Relaxed structures from a DFT study of Pb on Al's site in ScAl7N8 (Cm)

They can include metastable forms and reference structures, such as a clean host or a free molecule. Learned potentials proposed many of the starting structures, and made any amorphous part.

A periodic cell (Al27N32PbSc4, charge +1), relaxed in r2SCAN with forces of up to 0.20 eV/Å left:
64
Lattice="-5.0116 6.3218 5.4805 5.0116 6.3218 -5.4805 -5.0257 6.3218 -5.484" pbc="T T T"
Al 0.089 11.005 -8.243
N -0.642 9.498 -7.425
Al -2.52 9.422 -7.328
Pb -2.47 12.643 -7.304
N -0.313 12.645 -7.294
Al 0.023 6.323 -5.466
N 1.981 6.323 -5.455
Al -4.992 9.485 -5.461
N -3.039 9.494 -5.476
Sc -0.015 9.491 -5.487
N 2.054 9.509 -5.503
Al -4.993 15.805 -5.46
N -3.04 15.795 -5.477
N -3.059 12.645 -5.265
Al -2.473 7.885 -4.569
Al 2.551 7.951 -4.601
N -0.607 7.811 -4.527
N -5.608 7.994 -4.493
N -5.616 10.947 -4.48
Al -2.474 11.044 -4.477
N -0.59 11.166 -4.493
Al -2.473 14.246 -4.476
N -5.615 14.342 -4.479
N -5.608 17.295 -4.492
N 1.854 4.586 -2.834
Al -0.047 4.723 -2.765
Al -0.047 7.922 -2.765
Al -4.922 7.962 -2.765
N 1.854 8.059 -2.833
N -3.035 4.72 -2.747
N -3.035 7.928 -2.747
Al -4.992 11.044 -2.729
N -3.09 11.037 -2.694
Al 0.023 11.09 -2.727
Al -4.992 14.245 -2.728
N -3.089 14.251 -2.694
N -0.597 6.323 -1.962
Al -2.504 6.324 -1.859
N -5.653 9.469 -1.945
N -0.644 12.645 -1.941
N -0.536 3.147 -1.818
Al -2.436 3.162 -1.823
Al -7.53 9.546 -1.847
Al -2.434 9.485 -1.821
N -0.534 9.499 -1.818
Al -7.459 12.644 -1.831
N -5.543 12.644 -1.833
Al -2.521 12.644 -1.836
N -2.967 6.323 0.022
Sc -0.109 6.322 0.029
Sc -5.028 9.476 -0.006
N -2.959 9.459 -0.022
N -7.985 12.644 -0.016
Sc -0.013 12.644 -0.011
Al -4.897 6.322 0.082
Al -2.461 11.017 0.879
Al -7.485 11.082 0.911
Al -2.46 4.714 0.958
N -5.601 7.801 0.987
Al -2.46 7.931 0.958
N -5.619 11.156 0.954
N -3.083 4.78 2.756
Al -4.988 7.878 2.753
N -3.082 7.865 2.756

A periodic cell (Al27N32PbSc4, charge -1), relaxed in r2SCAN with forces of up to 0.15 eV/Å left:
64
Lattice="-5.0116 6.3218 5.4805 5.0116 6.3218 -5.4805 -5.0257 6.3218 -5.484" pbc="T T T"
Al 0.158 11.009 -8.229
N -0.638 9.51 -7.419
Al -2.537 9.456 -7.349
Pb -2.336 12.645 -7.333
Al 0.045 6.322 -5.478
N 1.999 6.322 -5.46
Sc 4.979 6.323 -5.466
Al -4.979 9.476 -5.455
N -3.033 9.509 -5.488
Sc -0.006 9.513 -5.481
N 2.062 9.528 -5.521
Al -4.979 15.813 -5.455
N -3.033 15.781 -5.488
N -3.174 12.644 -5.188
N -0.605 7.811 -4.577
Al -2.457 7.903 -4.602
Al 2.532 7.966 -4.574
N -5.608 7.994 -4.467
N -5.594 10.921 -4.466
Al -2.496 11.082 -4.482
N -0.589 11.185 -4.484
Al -2.497 14.207 -4.483
N -5.595 14.368 -4.466
N -5.608 17.295 -4.467
N 1.748 4.48 -2.903
N 1.746 8.167 -2.905
N -2.965 4.635 -2.809
Al -0.086 4.73 -2.778
Al -0.086 7.917 -2.778
N -2.965 8.011 -2.81
Al -4.854 7.958 -2.748
Al -4.979 11.037 -2.725
N -3.082 11.044 -2.674
Al 0.035 11.087 -2.72
N -3.082 14.245 -2.675
Al -4.979 14.252 -2.725
N -0.689 6.323 -1.989
Al -2.686 6.323 -1.86
Al -7.549 9.511 -1.869
N -5.65 9.458 -1.938
N -0.631 12.645 -1.927
Al -2.414 3.146 -1.827
N -0.534 3.124 -1.798
N -4.765 6.322 -1.788
Al -2.415 9.499 -1.827
N -0.535 9.521 -1.798
Al -7.453 12.645 -1.824
N -5.538 12.644 -1.838
Al -2.51 12.645 -1.837
Sc -0.168 6.323 0.003
N -2.95 9.439 -0.04
Sc -5.019 9.454 -0.001
N -8.001 12.645 -0.016
Al -4.806 6.323 0.097
N -2.861 6.323 0.126
Al -2.479 11 0.907
Al -7.468 11.065 0.879
N -5.616 11.156 0.905
Al -2.428 4.698 0.988
N -5.601 7.782 0.997
Al -2.428 7.948 0.989
N -3.072 4.79 2.776
Al -4.976 7.88 2.76
N -3.072 7.856 2.776

A periodic cell (Al27N32PbSc4, charge -3), relaxed in r2SCAN with forces of up to 0.51 eV/Å left:
64
Lattice="-5.0116 6.3218 5.4805 5.0116 6.3218 -5.4805 -5.0257 6.3218 -5.484" pbc="T T T"
Al 0.004 11.088 -8.202
N -0.662 9.478 -7.465
Al -2.551 9.389 -7.444
Pb -2.764 12.327 -7.359
Al 0.031 6.328 -5.465
Sc 4.961 6.346 -5.458
Al -4.978 9.507 -5.46
N -3.02 9.521 -5.537
Sc -0.033 9.533 -5.525
N 2.03 9.516 -5.477
Al -4.989 15.778 -5.475
N -3.053 15.796 -5.46
N -3.029 12.7 -5.055
N -0.595 7.841 -4.583
Al -2.467 7.907 -4.621
Al 2.523 7.95 -4.541
N -5.63 8.027 -4.467
N -5.59 10.953 -4.464
Al -2.459 11.098 -4.474
N -0.566 11.183 -4.471
N -5.567 14.302 -4.51
N -5.598 17.278 -4.517
Al -2.451 14.267 -4.439
N 1.556 3.994 -3.283
N -3.056 8.048 -2.889
N -3.095 4.64 -2.778
Al -0.071 7.891 -2.773
N 1.807 8.105 -2.843
Al -4.97 14.235 -2.763
Al -0.057 4.794 -2.713
Al -4.925 7.992 -2.719
Al -4.966 11.036 -2.716
N -3.067 11.042 -2.676
Al 0.068 11.093 -2.721
N -3.084 14.272 -2.636
N -0.94 6.406 -2.025
Al -2.819 6.363 -1.858
N -5.621 9.499 -1.852
Al -2.392 9.463 -1.914
Al -2.503 12.653 -1.852
N -0.62 12.657 -1.932
N -0.588 3.138 -1.762
Al -2.46 3.184 -1.796
N -4.837 6.399 -1.767
Al -7.51 9.475 -1.815
N -0.506 9.52 -1.846
Al -7.434 12.587 -1.806
N -5.521 12.64 -1.828
N -2.844 9.345 -0.169
Sc -0.024 6.266 -0.146
N -3.017 12.618 0.02
N -8.024 12.65 -0.02
N -2.957 6.291 0.14
Al -4.882 6.364 0.092
Sc -4.883 9.544 0.141
Al -2.439 10.912 0.823
Al -7.525 11.081 0.932
Al -2.435 4.714 0.988
N -5.569 7.851 1.027
Al -2.407 7.886 0.954
N -5.696 11.228 0.95
N -3.046 4.737 2.796
N -3.043 7.739 2.777
Al -4.939 7.927 2.774

A periodic cell (Al27N32PbSc4, charge -3, atomic moments summing to 1.1 μB), relaxed in r2SCAN with forces of up to 0.39 eV/Å left:
64
Lattice="-5.0116 6.3218 5.4805 5.0116 6.3218 -5.4805 -5.0257 6.3218 -5.484" pbc="T T T"
Al 0.048 11.034 -8.198
N -0.628 9.437 -7.464
Al -2.543 9.462 -7.39
Pb -2.566 12.259 -7.369
Al 0.025 6.329 -5.471
Sc 4.944 6.342 -5.45
Al -4.989 9.495 -5.452
N -3.05 9.462 -5.484
Sc -0.042 9.523 -5.513
N 2.029 9.526 -5.498
Al -5.006 15.779 -5.474
N -3.067 15.804 -5.467
N -3.048 12.713 -5.08
N -0.619 7.826 -4.58
Al -2.482 7.882 -4.595
N -5.638 8.021 -4.456
Al 2.509 7.959 -4.53
N -5.599 10.951 -4.465
Al -2.464 11.087 -4.529
N -0.564 11.184 -4.461
N -5.574 14.296 -4.511
Al -2.454 14.275 -4.457
N -5.607 17.274 -4.493
N 1.542 4.06 -3.254
N 1.754 8.234 -2.889
N -3.059 4.65 -2.778
Al -0.1 4.753 -2.755
Al -0.057 7.925 -2.783
N -3.045 8.002 -2.838
Al -4.964 14.211 -2.766
Al -4.934 7.965 -2.709
Al -4.972 11.03 -2.72
N -3.072 11.038 -2.703
Al 0.065 11.092 -2.714
N -3.076 14.263 -2.658
N -0.823 6.377 -2.027
N -5.623 9.489 -1.86
Al -2.408 9.472 -1.903
Al -2.504 12.645 -1.866
N -0.622 12.659 -1.929
N -0.59 3.129 -1.766
Al -2.459 3.166 -1.801
Al -2.76 6.346 -1.85
N -4.888 6.357 -1.762
Al -7.523 9.508 -1.829
N -0.534 9.531 -1.83
Al -7.442 12.624 -1.806
N -5.527 12.631 -1.831
Sc -0.008 6.269 -0.109
N -2.852 9.367 -0.145
N -8.041 12.645 -0.018
N -3.026 12.63 -0.002
N -2.944 6.305 0.12
Al -4.875 6.35 0.1
Sc -4.894 9.538 0.121
Al -2.458 10.949 0.831
Al -7.537 11.078 0.91
N -5.712 11.217 0.925
Al -2.443 4.715 0.986
N -5.568 7.847 1.022
Al -2.409 7.9 0.966
N -3.048 4.787 2.793
N -3.04 7.795 2.786
Al -4.938 7.921 2.776

A periodic cell (Al27N32PbSc4, charge -2, atomic moments summing to 0.5 μB), relaxed in r2SCAN with forces of up to 0.22 eV/Å left:
64
Lattice="-5.0116 6.3218 5.4805 5.0116 6.3218 -5.4805 -5.0257 6.3218 -5.484" pbc="T T T"
Al 0.153 10.995 -8.205
N -0.595 9.465 -7.419
Al -2.537 15.809 -7.363
Al -2.504 9.524 -7.33
Pb -2.265 12.518 -7.228
N 1.993 6.325 -5.481
Sc 4.97 6.323 -5.456
Al -4.988 9.477 -5.459
N -3.057 9.486 -5.477
Sc 0.003 9.505 -5.464
N 2.074 9.538 -5.537
Al -4.987 15.811 -5.453
N -3.04 15.788 -5.491
N -3.208 12.673 -5.12
N -0.64 7.798 -4.587
Al -2.483 7.897 -4.596
Al 2.52 7.968 -4.566
N -5.618 7.997 -4.471
N -5.6 10.92 -4.468
Al -2.474 11.09 -4.536
N -0.559 11.181 -4.451
Al -2.492 14.221 -4.484
N -5.602 14.374 -4.463
N -5.614 17.292 -4.455
N 1.719 4.453 -2.965
N 1.687 8.255 -2.973
N -2.969 4.631 -2.818
Al -0.086 4.737 -2.794
Al -0.087 7.925 -2.791
N -2.989 8.011 -2.809
Al -4.892 7.933 -2.734
Al -4.964 11.034 -2.736
N -3.068 11.043 -2.698
Al 0.056 11.078 -2.698
Al -4.957 14.233 -2.734
N -3.062 14.247 -2.676
N -0.702 6.327 -2
Al -2.696 6.324 -1.863
N -5.641 9.466 -1.94
Al -2.499 12.64 -1.854
N -0.619 12.651 -1.924
N -0.539 3.132 -1.806
Al -2.414 3.151 -1.832
N -4.733 6.309 -1.768
Al -2.425 9.499 -1.84
N -0.553 9.525 -1.784
N -5.532 12.637 -1.847
Al -7.449 12.66 -1.824
N -2.949 9.438 -0.053
Sc -0.173 6.328 -0.005
Sc -5.013 9.46 0
N -8.014 12.641 -0.021
Al -4.974 12.647 -0.006
Al -4.792 6.31 0.11
N -2.851 6.329 0.14
Al -2.488 11.006 0.892
Al -7.482 11.067 0.874
N -5.638 11.162 0.89
Al -2.429 4.696 0.995
N -5.59 7.782 0.999
Al -2.429 7.959 0.999
N -3.054 4.803 2.79
Al -4.958 7.891 2.768
N -3.055 7.885 2.793

A periodic cell (Al27N32PbSc4, atomic moments summing to 0.8 μB), relaxed in r2SCAN with forces of up to 0.17 eV/Å left:
64
Lattice="-5.0116 6.3218 5.4805 5.0116 6.3218 -5.4805 -5.0257 6.3218 -5.484" pbc="T T T"
Al 0.121 11.009 -8.234
N -0.632 9.5 -7.421
Al -2.518 9.429 -7.339
Pb -2.424 12.643 -7.327
N -0.108 12.645 -7.281
Al 0.04 6.323 -5.469
N 1.995 6.323 -5.457
Sc 4.994 6.323 -5.478
Al -4.98 9.484 -5.459
N -3.03 9.5 -5.479
Sc -0.004 9.501 -5.485
N 2.063 9.523 -5.516
Al -4.98 15.805 -5.459
N -3.029 15.789 -5.479
N -3.106 12.645 -5.178
N -0.605 7.811 -4.551
Al -2.464 7.889 -4.584
Al 2.553 7.964 -4.595
N -5.597 7.998 -4.483
N -5.602 10.939 -4.472
Al -2.472 11.057 -4.468
N -0.579 11.172 -4.486
Al -2.472 14.232 -4.468
N -5.602 14.35 -4.473
N -5.597 17.291 -4.484
N 1.803 4.491 -2.892
N 1.802 8.155 -2.893
N -3 4.698 -2.769
Al -0.051 4.718 -2.776
N -3 7.948 -2.769
Al -0.052 7.928 -2.777
Al -4.891 7.958 -2.754
Al -4.98 11.041 -2.725
N -3.081 11.032 -2.676
Al 0.036 11.091 -2.722
Al -4.98 14.248 -2.725
N -3.081 14.257 -2.676
N -0.611 6.323 -1.974
Al -2.535 6.323 -1.864
Al -7.53 9.54 -1.859
N -5.644 9.467 -1.94
N -0.636 12.645 -1.932
N -0.531 3.136 -1.809
Al -2.421 3.163 -1.823
Al -2.422 9.483 -1.823
N -0.532 9.51 -1.809
Al -7.448 12.645 -1.828
N -5.532 12.644 -1.833
Al -2.513 12.645 -1.837
N -2.916 6.323 0.048
Sc -0.111 6.323 0.024
N -2.949 9.445 -0.035
Sc -5.016 9.467 -0.005
N -7.989 12.644 -0.019
Al -4.855 6.323 0.086
Al -2.458 11.004 0.886
Al -7.475 11.078 0.897
N -5.617 11.156 0.93
Al -2.442 4.71 0.968
N -5.591 7.795 0.995
Al -2.442 7.936 0.968
N -3.072 4.794 2.762
Al -4.976 7.877 2.759
N -3.072 7.852 2.762

A periodic cell (Al27N32PbSc4, charge +1), relaxed in r2SCAN with forces of up to 0.16 eV/Å left:
64
Lattice="-5.0116 6.3218 5.4805 5.0116 6.3218 -5.4805 -5.0257 6.3218 -5.484" pbc="T T T"
Al 0.022 11.049 -8.187
N -0.643 9.47 -7.418
Al -2.524 9.475 -7.324
Al -2.453 12.643 -7.303
N -0.542 12.642 -7.294
N 2.227 6.32 -5.47
Al -4.986 9.477 -5.468
N -3.055 9.495 -5.477
Sc -0.007 9.524 -5.485
N 2.062 9.461 -5.474
N -2.975 12.643 -5.488
Al -4.986 15.807 -5.468
N -3.055 15.789 -5.477
Al -2.48 11.081 -4.553
Al -2.479 14.203 -4.552
Al -2.56 7.922 -4.512
N -5.549 8.001 -4.475
Al 2.624 7.954 -4.507
N -5.621 10.948 -4.529
N -0.603 11.167 -4.5
N -5.62 14.336 -4.53
N -5.549 17.283 -4.475
N -0.684 7.961 -4.374
Al -4.987 11 -2.8
Al 0.029 11.069 -2.75
Al -4.987 14.284 -2.801
N -3.097 4.72 -2.69
Al 0.038 4.729 -2.663
N 1.941 4.754 -2.73
Al -4.989 7.913 -2.706
N -3.097 7.92 -2.69
Al 0.038 7.911 -2.664
N 1.941 7.887 -2.73
N -3.083 11.054 -2.729
N -3.083 14.23 -2.729
N -5.625 12.642 -2.053
N -0.577 12.642 -1.964
N -0.619 6.32 -1.939
N -5.654 9.491 -1.938
Al -7.54 12.642 -1.88
Al -2.435 12.642 -1.901
Al -2.441 3.15 -1.817
N -0.531 3.136 -1.807
Al -2.51 6.32 -1.833
Al -7.535 9.488 -1.843
Al -2.441 9.49 -1.817
N -0.53 9.504 -1.807
Al -4.986 6.32 0.027
N -3.034 6.321 0.02
Sc -0.018 6.319 0.009
Sc -5.019 9.439 -0.004
N -2.95 9.501 0.006
N -7.944 12.642 -0.007
Pb -4.987 12.641 -0.005
Sc -0.021 12.642 -0.006
Al -2.469 4.722 0.935
Al -2.469 7.919 0.936
N -5.614 7.796 0.981
Al -7.572 11.041 0.968
Al -2.388 11.008 0.974
N -5.696 11.001 1.107
N -3.09 4.735 2.738
Al -4.982 7.894 2.73
N -3.09 7.905 2.738

A periodic cell (Al27N32PbSc4, charge -1), relaxed in r2SCAN with forces of up to 0.14 eV/Å left:
64
Lattice="-5.0116 6.3218 5.4805 5.0116 6.3218 -5.4805 -5.0257 6.3218 -5.484" pbc="T T T"
Al 0.019 11.037 -8.159
N -0.657 9.453 -7.42
Al -2.53 9.474 -7.338
Al -2.473 12.642 -7.306
N -0.562 12.643 -7.296
Al -2.53 15.81 -7.338
N 2.587 6.321 -5.476
N 2.061 9.437 -5.474
Al -4.969 9.455 -5.485
N -3.057 9.498 -5.499
Sc -0.023 9.459 -5.474
N -2.985 12.642 -5.487
Al -4.971 15.829 -5.487
N -3.059 15.786 -5.501
Sc -5.059 12.643 -5.434
N -5.625 10.902 -4.586
Al -2.476 11.07 -4.565
Al -2.476 14.215 -4.566
N -5.626 14.383 -4.586
Al -2.587 7.91 -4.51
Al 2.675 7.935 -4.515
N -0.601 11.158 -4.545
N -5.484 8.023 -4.441
N -5.484 17.262 -4.443
N -0.771 8.055 -4.292
Al -5.024 11.022 -2.836
Al 0.019 11.056 -2.792
Al -5.024 14.264 -2.837
N -3.114 4.728 -2.654
Al 0.016 4.718 -2.66
N 1.935 4.757 -2.739
Al -4.991 7.927 -2.677
N -3.111 7.914 -2.655
Al 0.017 7.921 -2.663
N 1.936 7.883 -2.739
N -3.093 11.059 -2.745
N -3.093 14.227 -2.746
N -5.756 12.644 -2.338
N -0.544 12.642 -2.045
N -0.608 6.32 -1.904
N -5.669 9.511 -1.939
Al -7.559 12.643 -1.929
Al -2.41 12.643 -1.891
Al -2.448 3.14 -1.82
N -0.541 3.105 -1.794
Al -2.499 6.32 -1.823
Al -2.449 9.501 -1.819
N -0.542 9.534 -1.798
Pb -4.961 12.637 -0.061
Al -4.983 6.32 0.013
N -3.031 6.321 0.026
Sc -5.035 9.503 0.009
N -2.95 9.527 0.007
N -7.963 12.641 -0.038
Sc -0.119 12.643 -0.028
Al -2.466 4.703 0.927
N -5.613 7.802 0.936
Al -2.466 7.938 0.927
Al -2.337 11.029 0.966
Al -7.602 11.051 0.972
N -5.79 10.897 1.197
N -3.12 4.705 2.709
Al -4.993 7.906 2.689
N -3.12 7.937 2.71

A periodic cell (Al27N32PbSc4, charge -3), relaxed in r2SCAN with forces of up to 0.49 eV/Å left:
64
Lattice="-5.0116 6.3218 5.4805 5.0116 6.3218 -5.4805 -5.0257 6.3218 -5.484" pbc="T T T"
Al -0.004 11.056 -8.124
N -0.702 9.496 -7.424
Al -2.552 9.481 -7.33
Al -2.498 12.641 -7.277
N -0.594 12.637 -7.265
Al -2.555 15.801 -7.329
Sc -0.04 9.236 -5.46
Al -4.979 9.418 -5.467
N 2.069 9.433 -5.455
N -3.077 9.473 -5.499
N -2.996 12.641 -5.457
N -3.057 15.82 -5.482
Al -4.962 15.876 -5.458
Sc -5.088 12.637 -5.235
Al -2.445 11.037 -4.585
N -0.574 11.118 -4.587
Al -2.453 14.238 -4.577
N -5.622 14.467 -4.565
Al -2.603 7.893 -4.47
Al 2.641 7.909 -4.525
N -5.626 10.818 -4.547
N -5.498 7.975 -4.43
N -5.494 17.307 -4.415
N -0.874 8.092 -4.11
Al -5.026 10.993 -2.757
N -3.059 11.03 -2.779
Al 0 11.036 -2.823
N -3.08 14.24 -2.761
Al -5.037 14.301 -2.791
N 1.914 4.769 -2.723
Al -5.027 7.897 -2.653
N 1.908 7.868 -2.725
N -3.141 4.739 -2.613
Al -0.007 4.752 -2.594
N -3.163 7.892 -2.602
Al -0.012 7.904 -2.581
N -5.836 12.653 -2.63
N -0.55 12.646 -2.098
N -5.724 9.45 -1.953
Al -7.566 12.646 -1.968
Al -2.4 12.631 -1.931
Al -2.454 3.143 -1.797
N -0.548 3.095 -1.769
Al -2.5 6.321 -1.767
Al -2.442 9.487 -1.808
N -0.607 6.322 -1.75
N -0.534 9.565 -1.745
Pb -4.854 12.594 -0.372
N -7.982 12.648 -0.062
Sc -0.134 12.638 -0.06
Al -4.988 6.325 0.036
N -2.941 9.522 0.022
Sc -5.044 9.71 -0.007
N -2.419 12.632 -0.026
N -3.027 6.319 0.074
N -5.597 7.855 0.903
Al -2.46 7.956 0.947
Al -2.463 4.679 0.953
Al -2.36 11.038 0.96
Al -7.59 11.091 1.004
N -5.826 10.987 1.31
N -3.145 4.69 2.721
Al -5.011 7.93 2.659
N -3.146 7.954 2.716

A periodic cell (Al27N32PbSc4, charge -2, atomic moments summing to 0.5 μB), relaxed in r2SCAN with forces of up to 0.14 eV/Å left:
64
Lattice="-5.0116 6.3218 5.4805 5.0116 6.3218 -5.4805 -5.0257 6.3218 -5.484" pbc="T T T"
Al 0.002 11.051 -8.138
N -0.688 9.479 -7.422
Al -2.547 9.48 -7.327
Al -2.49 12.643 -7.282
N -0.582 12.643 -7.273
Al -2.547 15.805 -7.327
N 2.585 6.32 -5.48
Sc -0.035 9.334 -5.464
Al -4.974 9.434 -5.471
N 2.063 9.434 -5.459
N -3.067 9.482 -5.487
N -2.996 12.643 -5.462
N -3.065 15.804 -5.486
Al -4.973 15.852 -5.47
Sc -5.08 12.642 -5.32
N -5.633 10.854 -4.568
Al -2.466 11.056 -4.569
N -0.593 11.128 -4.561
Al -2.465 14.23 -4.568
N -5.632 14.432 -4.568
Al -2.594 7.891 -4.485
Al 2.657 7.924 -4.51
N -5.495 8.001 -4.427
N -5.496 17.284 -4.426
N -0.815 8.01 -4.204
Al -5.033 11.001 -2.808
N -3.087 11.048 -2.753
Al 0.006 11.047 -2.803
N -3.088 14.237 -2.752
Al -5.034 14.284 -2.808
N 1.918 4.767 -2.722
Al -5.01 7.913 -2.658
N 1.918 7.875 -2.723
N -3.136 4.736 -2.626
Al -0.004 4.737 -2.614
N -3.137 7.905 -2.625
Al -0.005 7.904 -2.613
N -5.81 12.642 -2.501
N -0.555 12.643 -2.069
Al -7.573 12.643 -1.951
N -5.699 9.485 -1.941
Al -2.411 12.642 -1.903
Al -2.455 3.144 -1.802
N -0.547 3.096 -1.774
Al -2.505 6.321 -1.785
N -0.612 6.321 -1.805
Al -2.454 9.497 -1.802
N -0.546 9.547 -1.773
Pb -4.903 12.636 -0.222
N -7.986 12.644 -0.053
Al -4.991 6.321 0.032
N -2.95 9.529 0.021
Sc -5.047 9.633 0.015
Sc -0.134 12.642 -0.038
N -3.034 6.322 0.059
Al -2.473 4.689 0.943
N -5.604 7.838 0.919
Al -2.473 7.953 0.943
Al -2.355 11.038 0.972
Al -7.604 11.074 0.994
N -5.823 10.959 1.274
N -3.139 4.693 2.719
Al -5.006 7.917 2.678
N -3.139 7.949 2.719

A periodic cell (Al27N32PbSc4, atomic moments summing to 0.8 μB), relaxed in r2SCAN with forces of up to 0.18 eV/Å left:
64
Lattice="-5.0116 6.3218 5.4805 5.0116 6.3218 -5.4805 -5.0257 6.3218 -5.484" pbc="T T T"
Al 0.023 11.041 -8.164
N -0.649 9.46 -7.412
Al -2.525 9.474 -7.325
Al -2.462 12.642 -7.301
N -0.552 12.642 -7.291
Al -2.525 15.81 -7.325
N 2.443 6.32 -5.462
N 2.065 9.449 -5.469
Al -4.976 9.471 -5.471
N -3.056 9.498 -5.483
Sc -0.012 9.491 -5.473
Sc -5.045 12.642 -5.459
N -2.976 12.642 -5.483
Al -4.976 15.813 -5.471
N -3.055 15.786 -5.483
N -5.622 10.932 -4.553
Al -2.475 11.076 -4.554
Al -2.475 14.208 -4.554
N -5.622 14.352 -4.553
Al -2.579 7.913 -4.507
Al 2.657 7.949 -4.501
N -0.599 11.163 -4.518
N -5.509 8.017 -4.45
N -5.509 17.266 -4.45
N -0.735 8.016 -4.322
Al -5.003 11.009 -2.813
Al 0.026 11.062 -2.766
Al -5.003 14.274 -2.813
N -3.104 4.723 -2.667
Al 0.027 4.724 -2.658
N 1.938 4.754 -2.728
Al -4.988 7.921 -2.683
N -3.104 7.918 -2.667
Al 0.027 7.916 -2.658
N 1.938 7.886 -2.728
N -3.086 11.057 -2.733
N -3.086 14.228 -2.733
N -5.699 12.642 -2.198
N -0.555 12.642 -2.002
N -0.614 6.32 -1.917
N -5.661 9.502 -1.931
Al -7.56 12.642 -1.894
Al -2.418 12.642 -1.893
Al -2.444 3.144 -1.813
N -0.535 3.121 -1.795
Al -2.504 6.32 -1.825
Al -2.445 9.496 -1.813
N -0.536 9.519 -1.795
Al -4.983 6.32 0.023
N -3.031 6.32 0.026
Sc -5.024 9.471 0.007
N -2.948 9.514 0.012
N -7.972 12.642 -0.018
Pb -4.953 12.643 -0.033
Sc -0.083 12.642 -0.009
Al -2.467 4.713 0.934
Al -2.467 7.928 0.934
N -5.611 7.799 0.963
Al -7.59 11.05 0.974
Al -2.354 11.013 0.98
N -5.747 10.946 1.158
N -3.104 4.719 2.727
Al -4.985 7.901 2.714
N -3.103 7.922 2.727

A periodic cell (Al27N32PbSc4, charge -5), relaxed in r2SCAN:
64
Lattice="-5.0116 6.3218 5.4805 5.0116 6.3218 -5.4805 -5.0257 6.3218 -5.484" pbc="T T T"
Al -0.037 11.035 -8.118
N -0.685 9.452 -7.401
Al -2.539 9.458 -7.322
Al -2.49 12.631 -7.262
N -0.602 12.631 -7.264
Al -2.54 15.81 -7.315
Sc 0.03 9.215 -5.467
Al -4.984 9.402 -5.476
N -3.109 9.472 -5.525
N 2.144 9.458 -5.486
N -3.105 15.794 -5.515
Al -4.983 15.864 -5.468
N -2.984 12.631 -5.444
Sc -5.087 12.633 -5.257
N -5.579 10.807 -4.551
Al -2.409 10.996 -4.602
N -0.536 11.115 -4.623
Al -2.414 14.264 -4.601
Al -2.658 7.907 -4.48
Al 2.621 7.892 -4.549
N -5.575 14.457 -4.545
N -5.489 7.969 -4.416
N -5.496 17.3 -4.414
N -1.023 8.368 -4.035
Al -4.993 11.03 -2.75
N -3.032 11.01 -2.795
Al 0.022 11.015 -2.849
N -3.036 14.25 -2.792
N 1.965 4.744 -2.701
Al 0.028 4.758 -2.691
Al 0.036 7.861 -2.698
N 1.973 7.878 -2.697
N -5.873 12.63 -2.735
Al -4.996 14.231 -2.744
N -3.195 4.749 -2.592
Al -5.051 7.907 -2.637
N -3.201 7.86 -2.591
N -0.516 12.632 -2.153
Al -7.522 12.633 -1.965
Al -2.389 12.63 -1.967
Al -2.394 3.169 -1.854
Al -2.376 9.438 -1.875
N -5.696 9.493 -1.921
N -0.502 3.072 -1.763
Al -2.5 6.308 -1.788
N -0.601 6.312 -1.814
N -0.487 9.554 -1.754
N -7.968 12.634 -0.054
N -2.263 12.643 -0.111
Sc -0.138 12.632 -0.085
Al -4.948 6.313 0.014
N -2.857 9.481 -0.016
Sc -4.97 9.729 0.006
Pb -4.65 12.634 0.003
N -2.983 6.31 0.061
N -5.551 7.836 0.859
Al -2.4 11.057 0.921
Al -2.408 4.688 0.961
Al -2.405 7.935 0.958
Al -7.662 11.037 1.001
N -6.009 10.627 1.413
Al -4.992 7.927 2.63
N -3.127 4.676 2.712
N -3.128 7.946 2.71

A periodic cell (Al27N32PbSc4, charge -4, atomic moments summing to 0.5 μB), relaxed in r2SCAN with forces of up to 0.46 eV/Å left:
64
Lattice="-5.0116 6.3218 5.4805 5.0116 6.3218 -5.4805 -5.0257 6.3218 -5.484" pbc="T T T"
Al -0.035 11.048 -8.12
N -0.707 9.476 -7.411
Al -2.559 9.474 -7.325
Al -2.505 12.642 -7.285
N -0.611 12.641 -7.269
Al -2.558 15.812 -7.323
Sc -0.006 9.234 -5.468
Al -5.001 9.43 -5.459
N -3.114 9.488 -5.512
N 2.111 9.46 -5.468
N -2.994 12.642 -5.464
N -3.107 15.799 -5.505
Al -4.995 15.857 -5.455
Sc -5.08 12.641 -5.286
Al -2.437 11.024 -4.596
N -0.565 11.12 -4.602
Al -2.44 14.255 -4.594
Al -2.658 7.912 -4.475
Al 2.623 7.904 -4.548
N -5.61 10.848 -4.536
N -5.608 14.437 -4.54
N -5.503 7.989 -4.417
N -5.503 17.297 -4.414
N -0.971 8.242 -4.085
N -3.052 11.026 -2.786
Al 0.004 11.031 -2.834
Al -5.018 14.261 -2.751
N -3.058 14.254 -2.781
N 1.922 4.761 -2.726
N 1.923 7.881 -2.724
Al -5.014 11.028 -2.742
N -3.186 4.749 -2.594
Al -0.006 4.743 -2.64
Al -5.05 7.913 -2.642
N -3.194 7.887 -2.59
Al -0.006 7.901 -2.64
N -5.85 12.645 -2.574
N -0.532 12.643 -2.126
Al -2.393 12.639 -1.955
N -5.719 9.485 -1.933
Al -7.561 12.644 -1.94
N -0.534 3.088 -1.757
Al -2.433 3.164 -1.823
Al -2.516 6.32 -1.781
N -0.615 6.322 -1.805
Al -2.424 9.471 -1.83
N -0.525 9.558 -1.749
Pb -4.67 12.637 -0.133
N -2.297 12.643 -0.08
Sc -0.144 12.642 -0.068
Al -4.981 6.321 0.024
N -2.897 9.5 0.009
Sc -5.012 9.722 0.005
N -7.987 12.645 -0.042
N -3.017 6.32 0.066
N -5.58 7.845 0.882
Al -2.386 11.056 0.93
Al -2.448 4.695 0.958
Al -2.446 7.944 0.956
Al -7.661 11.056 1.004
N -5.961 10.764 1.373
Al -5.009 7.933 2.647
N -3.144 4.691 2.719
N -3.145 7.952 2.716
